{"formula": "otherwise H-capped (11-20) surface of the 4H polytype of SiC", "case": "reaction SiCl3CH3(g) → SiCl2CH3* + Cl* (dissociative adsorption; SiCl2CH3 goes to the C atom and Cl to the Si atom) at two bonded surface atoms (bare Si and bare C), 1.07 nm² cell", "xc": "r²SCAN+rVV10", "TS bond length of the new Si-C bond [Å]": 2.89, "TS bond length of the new Cl-Si bond [Å]": 2.24, "TS bond length of the scissile Si-Cl bond [Å]": 2.29}